{"formula": "Cs2NbI6", "sg": "Fm-3m", "case": "+1.2% biaxial strain in the (110) plane", "xc": "DFT-r2SCAN", "energy relative to the unstrained cell [meV/atom]": 0.779, "mean in-plane stress, positive in tension [GPa]": 0.245}
{"formula": "HgTcF6", "sg": "C2/m", "xc": "DFT (LDA)", "remark": "doubtful: the average over energy may be far from the value at the Fermi level itself, and can even change the other way", "density of states within about 0.2 eV of the Fermi level [states/eV per atom]": 1.513}
{"formula": "CoB", "sg": "Pnma", "case": "+1.5% shear deformation between [100] and [010]", "xc": "DFT-PBEsol", "remark": "doubtful: the average over energy may be far from the value at the Fermi level itself, and can even change the other way", "density of states within about 0.2 eV of the Fermi level [states/eV per atom]": 0.192}
{"formula": "Fe4Co2PdNi", "sg": "P4mm", "xc": "MACE-MPA-0 (machine-learned potential)", "remark": "doubtful: it relaxed to a cell whose proportions differ from the given one's by over 8%", "formation energy [eV/atom]": 0.00}
{"formula": "rhombohedral Bi", "sg": "R-3m", "case": "+1.5% uniaxial strain along [11-20]", "xc": "MGGAC", "calculated band gap [eV]": 0.00, "experiment": "unstrained Bi (R-3m): smallest direct gap 0.01 eV (0 K, L-point gap of a semimetal, indirect band overlap)"}
{"formula": "ZnAl2SnN4", "sg": "I-42m", "xc": "PET-MAD-S 1.6 (machine-learned potential)", "bulk modulus [GPa]": 177}
{"formula": "Zr3AlN", "sg": "Cmcm", "xc": "SevenNet-0 (machine-learned potential)", "volume [Å³/atom]": 17.7}
{"formula": "cubic pyrochlore Ca2Ta2O7", "case": "under uniaxial strain of +1% in the [110] direction", "xc": "DFT-HSE06", "calculated band gap [eV]": 3.75}